First-principles data

## monoclinic hafnium(IV) oxide, hydrogen–hydrogen complex (H(i)–H(i)), total spin moment of 1 μB in the -1 charge state and 0 μB in the -2 charge state, with a metastable structure in the -2 charge state
DFT-r2SCAN results
remark: one charge is never the lowest (negative U); the pair isn't bound at some charges; one vibration describes it poorly; the carrier changes its orbital on the way; the host also self-traps holes; such barriers missed their lab check, and real ones can be far lower
classical hole capture barrier at charge -2 from the configuration coordinate diagram: 0.35 eV
Marcus barrier for valence-band hole capture by the -2 charge state: 0.12 eV

## monoclinic zirconium(IV) oxide, missing zirconium atom (V(Zr)), total spin moment of 1 μB in the -1 charge state and 0 μB in the -2 charge state, with a metastable structure in the -1 charge state
DFT-r2SCAN results
remark: one charge is never the lowest (negative U); such barriers missed their lab check, and real ones can be far lower
ΔEb for electron capture, q = -1 (classical, from potential energy curves along the configuration coordinate): 0.62 eV

## β-trisilicon tetranitride, iron interstitial defect (Fe(i)), total spin moment of 2 μB in the 0 charge state and 3 μB in the -1 charge state, with a metastable structure in the 0 charge state
DFT-HSE06 results
remark: a lower electronic state was found; from an extrapolated curve; such barriers missed their lab check, and real ones can be far lower
classical hole capture barrier at charge -1 from the configuration coordinate diagram: 1.26 eV

## wurtzite GaN (P63mc), Mn on Ga's site, net spin 4 μB at charge 0 and 5 μB at charge -1
DD-r2SCAN results
remark: from an extrapolated curve; such barriers missed their lab check, and real ones can be far lower
classical hole capture barrier at charge -1 from the configuration coordinate diagram: 0.55 eV

## aluminium nitride (AlN), silicon-for-aluminum substitution (Si(Al)), overall spin moment 1 μB when the defect charge is 0, 0 μB when it is -1
DFT-r2SCAN results
remark: one charge is never the lowest (negative U); such barriers missed their lab check, and real ones can be far lower
ΔEb for electron capture, q = 0 (classical, from potential energy curves along the configuration coordinate): 0.42 eV

## gallium monoarsenide (GaAs), phosphorus-for-gallium substitution (P(Ga)), overall spin moment 0 μB when the defect charge is +2, 1 μB when it is +1
DD-r2SCAN results
remark: from an extrapolated curve; such barriers missed their lab check, and real ones can be far lower
ΔEb for electron capture, q = +2 (classical, from potential energy curves along the configuration coordinate): 0.43 eV

## zincblende Si0.5Ge0.5, manganese-for-silicon substitution (Mn(Si)), ordered compound, not a random alloy, M_tot(q = 0) = 3 μB, M_tot(q = -1) = 4 μB
DFT-r2SCAN results
remark: may be a broken-symmetry spin state; from an extrapolated curve; such barriers missed their lab check, and real ones can be far lower
ΔEb for electron capture, q = 0 (classical, from potential energy curves along the configuration coordinate): 0.63 eV
classical hole capture barrier at charge -1 from the configuration coordinate diagram: 1.00 eV

## monoclinic gallium sesquioxide, arsenic-for-oxygen substitution (As(O)), O site surrounded by 3 Ga atoms averaging 1.91 Å away, m_tot(q = +3) = 0 μB, m_tot(q = +2) = 1 μB, q = +3 not in its ground-state configuration
DD-r2SCAN results
remark: it has rearranged away from the named sites; a lower electronic state was found; one charge is never the lowest (negative U); the carrier changes its orbital on the way; from an extrapolated curve; such barriers missed their lab check, and real ones can be far lower
ΔEb for electron capture, q = +3 (classical, from potential energy curves along the configuration coordinate): 0.02 eV

## indium gallium zinc oxide (InGaZnO4) (P2/m), rhodium-for-gallium substitution (Rh(Ga)), no cation disorder, net spin moment per supercell 2 μB in charge state 0 and 1 μB in charge state -1
HISS results
remark: from an extrapolated curve; such barriers missed their lab check, and real ones can be far lower
classical hole capture barrier at charge -1 from the configuration coordinate diagram: 1.34 eV

## sinoite (disilicon dinitride oxide), missing silicon atom (V(Si)), total spin moment of 1 μB in the -1 charge state and 0 μB in the -2 charge state, with a metastable structure in the -2 charge state
DFT-HSE06 results
remark: one charge is never the lowest (negative U); the carrier changes its orbital on the way; such barriers missed their lab check, and real ones can be far lower
ΔEb for electron capture, q = -1 (classical, from potential energy curves along the configuration coordinate): 1.83 eV
Eb (Marcus), electron capture, q = -1: 2.05 eV
Marcus barrier for valence-band hole capture by the -2 charge state: 0.46 eV

## hexagonal lanthanum sesquioxide (P-3m1), hydrogen interstitial defect (H(i)), total spin moment of 1 μB in the 0 charge state and 0 μB in the -1 charge state, with a metastable structure in the 0 charge state
DD-r2SCAN results
remark: one charge is never the lowest (negative U); such barriers missed their lab check, and real ones can be far lower
ΔEb for electron capture, q = 0 (classical, from potential energy curves along the configuration coordinate): 1.09 eV
Eb (Marcus), electron capture, q = 0: 1.25 eV

## ordered Hf0.5Zr0.5O2 (Pc), platinum-for-hafnium substitution (Pt(Hf)), total spin moment of 1 μB in the -1 charge state and 0 μB in the -2 charge state, with a metastable structure in the -1 charge state
DD-r2SCAN results
remark: the host also self-traps holes; from an extrapolated curve; such barriers missed their lab check, and real ones can be far lower
classical hole capture barrier at charge -2 from the configuration coordinate diagram: 0.50 eV

## elemental silicon (Si), antimony–vacancy complex (Sb(Si)–V(Si)), total spin moment of 1 μB in the 0 charge state and 0 μB in the -1 charge state, with a metastable structure in the 0 charge state
DFT-HSE06 results
remark: the spin is unsure; may be a broken-symmetry spin state; it has rearranged away from the named sites; a lower electronic state was found; a real capture probably passes through an excited state; one vibration describes it poorly; such barriers missed their lab check, and real ones can be far lower
ΔEb for electron capture, q = 0 (classical, from potential energy curves along the configuration coordinate): 0.11 eV

## 4H-carborundum, carbon–hydrogen complex (C(Si)–H(i)), Si(h) site, total magnetization 0 μ_B (q = +1) and 1 μ_B (q = 0), metastable structure at q = +1
DFT-r2SCAN results
remark: such barriers missed their lab check, and real ones can be far lower
ΔEb for electron capture, q = +1 (classical, from potential energy curves along the configuration coordinate): 1.47 eV
Eb (Marcus), electron capture, q = +1: 1.20 eV
classical hole capture barrier at charge 0 from the configuration coordinate diagram: 0.42 eV
Marcus barrier for valence-band hole capture by the 0 charge state: 0.43 eV

## zinc monoxide (ZnO), vacancy–vacancy complex (V(O)–V(O)), overall spin moment 1 μB when the defect charge is +1, 0 μB when it is 0
DFT-HSE06 results
remark: one charge is never the lowest (negative U); the pair isn't bound at some charges; such barriers missed their lab check, and real ones can be far lower
ΔEb for electron capture, q = +1 (classical, from potential energy curves along the configuration coordinate): 0.00 eV
Eb (Marcus), electron capture, q = +1: 0.00 eV
classical hole capture barrier at charge 0 from the configuration coordinate diagram: 0.28 eV
Marcus barrier for valence-band hole capture by the 0 charge state: 0.09 eV

## germanium (Ge), gallium–vacancy complex (Ga(Ge)–V(Ge)), overall spin moment 1 μB when the defect charge is -2, 0 μB when it is -3
HISS results
remark: such barriers missed their lab check, and real ones can be far lower
ΔEb for electron capture, q = -2 (classical, from potential energy curves along the configuration coordinate): 0.01 eV
Eb (Marcus), electron capture, q = -2: 0.03 eV
Marcus barrier for valence-band hole capture by the -3 charge state: 0.70 eV